Computed values

## As3 La1 Zn3 (Pnma)
AMSET without the carriers' screening of phonons (r2SCAN's bands fitted to HSE06's, with spin-orbit coupling) results
fraction of electron scattering due to polar phonons in the pure crystal at 600 K: 99 %
n-type power factor anisotropy at 600 K (AMSET, best-axis peak over worst-axis value at the same doping): 4.5
AMSET power factor at 600 K and optimal electron doping along the most favourable axis: 17.3 μW/(cm K²)
electrical conductivity at an electron concentration of 10¹⁹ cm⁻³ and 600 K (AMSET): 90 S/cm
AMSET-calculated mobility at 600 K for an electron concentration of 10¹⁹ cm⁻³: 56 cm²/Vs

## langasite-type Sr3Fe3SbSi2O14
HSE06, on the structure from r2SCAN+U results
high-frequency relative permittivity: 3.33

## NaCuHfSe3 (Pnma), (100) surface
r²SCAN results
ionisation energy: 3.5 eV

## Bi1 O1 S1(101) surface (I4/mmm)
r2SCAN+rVV10 results
γ_surf: 0.6 J/m²

## B2 Ti2 W1(221) surface (P4/mbm)
r²SCAN results
γ_surf: 3.4 J/m²

## thallium gallium telluride (I4/mcm)
AMSET without the carriers' screening of phonons (r2SCAN's bands fitted to HSE06's, with spin-orbit coupling) results
hole mobility at 600 K (AMSET): 8 cm²/Vs
AMSET-calculated p-type power factor maximized over carrier concentration at 600 K: 4.3 μW/(cm K²)
S (AMSET, p = 10¹⁹ cm⁻³, T = 600 K): 376 μV/K
peak p-type ZT at 600 K with an assumed lattice thermal conductivity: 0.21
AMSET hole mobility along the second-best axis at 600 K: 10 cm²/Vs
polar optical phonon scattering rate of holes in the pure crystal at 600 K: 339.5 per ps

## Ga1 Hf2 N1 Zr1 (Cmcm)
r²SCAN results
K0: 165 GPa

## Ce1 Ge2 Ir2 (P4/nmm)
r²SCAN results
shear modulus μ: 61 GPa
E-modulus: 163 GPa

## zinc-blende GaP (F-43m), temperature: 600
r²SCAN results
c-axis lattice thermal conductivity at 600 K from the Boltzmann transport equation with r2SCAN: 42.35 W m⁻¹ K⁻¹

## Cd1 Fe2 Sc6(101) surface (Immm)
r²SCAN results
γ_surf: 1.4 J/m²

## O7 Ru1 Sr3 Ti1 (I4mm)
Meep, on r2SCAN+U results
WGP ER (λ = 248 nm): 18.6 dB
wire-grid polarizer transmittance at 248 nm: 52 %

## Al1 Hg1 Sb1 Te1 (R3m)
HSE06 results
calculated direct band gap: 0.96 eV